First-principles data

* ordered Hf₀.₂₅Ti₀.₇₅O₂ in No. 71: LAK (remark: doubtful: it includes the strain energy of another functional's geometry) enthalpy of formation -3.5 eV/atom
* MoPt2 in Immm, neutral Pt-on-Mo antisite, 27-atom cell: DFT-r2SCAN average nearest-neighbor outward relaxation at the defect site 0.036 angstrom, displacement d_max of the most displaced host atom 0.071 angstrom
* Zr in No. 225, neutral zirconium self-interstitial (Zrᵢ), 27-atom host supercell: DFT-PBEsol displacement d_max of the most displaced host atom 0.336 angstrom
* ordered Zr₀.₅Ti₀.₅N(112̄0) surface in No. 166, d_slab = 6.3 Å: optB88-vdW (remark: doubtful: it includes the strain energy of another functional's geometry) γ_surf 3.0 J/m²
* CoFePt(100) surface in No. 44, d_slab = 3.9 Å: DFT-PBEsol γ_surf 2.5 J/m²
* Tl in P63/mmc, (11-20) surface, 10.3 Å film: DFT-PBEsol γ_surf 0.4 J/m² [expt.: Tl (phase not stated): mean surface energy = 0.562 J/m² (545 K, in vacuum or argon)]
* AlI₂Pd₅, tellurium dopant on an iodine site (TeI) in a sheet, 1 out of 8: DFT-r2SCAN (remark: doubtful) E_vac − E_F 4.6 eV
* NiSi₂Ti, film, in (100) orientation,, slab thickness of about 8 Å, indexed in the ordered cell, Ti atoms nearest the surface replaced with Nb: RPBE electronic density of states near the Fermi level (within about 0.2 eV) 0.521 states/eV per atom